Computed values

Crystal, Symmetry, Case, Functional, Remark, Result
Mo, "Im-3m, no. 229", "Cl_Mo + N_i defect complex, 108-site cell, 3.79 Å separation, no common host neighbours, N with 6 Mo neighbours", PBEsol on rescaled r²SCAN geometries, "not checked against measurements; the interaction reaches far, so further shells and periodic images may matter", binding energy (positive for attraction) 0.281 eV
B migration (inward) at ZrSi₂(021) (Si termination), -, "axes c < a < b, 1.6 B atoms/nm², from its most stable site up to 2.58 Å deep to that 2.58 to 5.16 Å deep", rev-vdW-DF2 + harmonic transition-state theory, "not checked against measurements; metastable, as a structure with a displaced host atom lies lower; the saddle leads to a state with a displaced host atom", lg(k/s⁻¹) at 200 °C -0.9; lg(k/s⁻¹) at 300 °C 1.5; lg(k/s⁻¹) at 400 °C 3.1
zinc-blende SiGe, -, "Ta replacing Si (Ta_Si), an ordered alloy, charge 0, spin 1/2, about D2d symmetry, nucleus: Si with 4 Ge at 2.40 Å, 3.95 Å from the atom with the most spin, mean of 4 alike", r²SCAN on HSE06 geometries, the isotropic part lacks core polarization, isotropic part of the ²⁹Si hyperfine tensor -1.33 MHz; axial component b of the ²⁹Si hyperfine tensor (A∥ = a + 2b) 0.25 MHz
"O₂* → 2O* step on Ir(111) precovered with N,N'-dimethylacetamidinate (Me-amd) at 2.5 per nm²", -, "1.61 nm² cell, Me-amd: N,N'-dimethylacetamidinate", harmonic transition-state theory on r²SCAN+rVV10//rev-vdW-DF2, the same calculation in rev-vdW-DF2 missed its lab check on clean surfaces' barriers, log10 of the backward rate constant in site⁻¹ s⁻¹ at 300 °C and unit coverages -8.2
a-In-Zn-O (cation ratio In:Zn = 1:2), -, "Zn atom (bonded to 3 O; to 4 O without the defect; 1.59 Å from the defect) at an O vacancy with one H 2.9 Å away (charge -1; as H on metal; the missing O was bonded to 4 Zn; the metals nearest to the vacant site are Zn at 1.5 Å, Zn at 1.6 Å, Zn at 1.8 Å, Zn at 2.3 Å and Zn at 3.2 Å)", HSE06 on r²SCAN geometries, "such values missed their lab check; a learned potential made the glass; it may ionize in a larger cell; metals trap two of the electrons, and in HSE06 such forms are almost never as stable as charge +1", C_Q(⁶⁷Zn) -18.2 MHz
interstitial O near the a-HfO₂/a-InGaZn₄O₇ interface, -, "interface 2, depth 0.1 Å (a-InGaZn₄O₇), coordinated by 2 O at charge +2 and by 1 Ga, 1 Hf, 1 Zn at charge -2", TASK, one site in one model; shallow levels aren't counted, energetically favored charge state with the Fermi level at the top of the valence band of amorphous InGaZn₄O₇ 1 e; stable charge state with the Fermi level at the conduction band minimum of a-InGaZn₄O₇ -2 e
Cu, "Fm-3m, no. 225", "Al-W complex formed by replacing two Cu atoms with one Al and one W, 4.42 Å pair in a 108-site cell, parent sites 4.37 Å apart, 2 host atoms common to both first shells", DFT-r2SCAN, -, relaxation volume change ΔV_rel on pairing 0.0 Å³; largest shift in position of any host atom 0.05 Å; Bader charge on Al 1.76 e; nearest Al–Cu separation 2.53 Å; Al off-site displacement 0.03 Å; Bader charge on W 0.55 e
additional tungsten atom in the amorphous Zr₂Al₂O₇ matrix, -, mean of per-cell minimum-energy sites, HSE06 on r²SCAN geometries, not checked against measurements; a learned potential made the glass, ε(6+/5+) − Ev 2.14 eV; ε(5+/4+) − Ev 2.92 eV; ε(4+/2+) − Ev 3.38 eV; ε(2+/1+) − Ev 3.81 eV